Simulation summary

reaction Mo(PhEt)2(g) + 22 CH3CH(CH3)OH(g) → Mo(s) + 22 CH3C(CH3)O(g) + 16 CH4(g), PhEt: ethylbenzene / optB88-vdW//rev-vdW-DF2 (remark: this method missed its lab check, putting depositions too far uphill) / ZPE-uncorrected reaction energy (electronic energies only) -1.06 eV / reaction free energy at 200 °C with each gas at 1 bar -15.67 eV / reaction free energy at 300 °C with each gas at 1 bar -18.25 eV / reaction free energy at 400 °C with each gas at 1 bar -20.82 eV
reaction Rh(acac)(CO)2(g) + 21/2 O3(g) → Rh(s) + 4 CO2(g) + 3 CO(g) + 21/2 O2(g) + 7/2 H2O(g), acac: acetylacetonate / r2SCAN+rVV10//rev-vdW-DF2 (remark: this method missed its lab check, putting depositions too far uphill) / ZPE-uncorrected reaction energy (electronic energies only) -37.50 eV / reaction free energy at 200 °C with each gas at 1 bar -44.10 eV / reaction free energy at 300 °C with each gas at 1 bar -45.46 eV / reaction free energy at 400 °C with each gas at 1 bar -46.79 eV
reaction Ru(PhEt)(chd)(g) + 16 O3(g) → Ru(s) + C6H6(g) + 8 CO2(g) + 6 H2(g) + 16 O2(g), PhEt: ethylbenzene, chd: 1,3-cyclohexadiene / RPBE//rev-vdW-DF2 (remark: this method missed its lab check, putting depositions too far uphill) / ZPE-uncorrected reaction energy (electronic energies only) -55.17 eV / reaction free energy at 200 °C with each gas at 1 bar -65.14 eV / reaction free energy at 300 °C with each gas at 1 bar -67.05 eV / reaction free energy at 400 °C with each gas at 1 bar -68.93 eV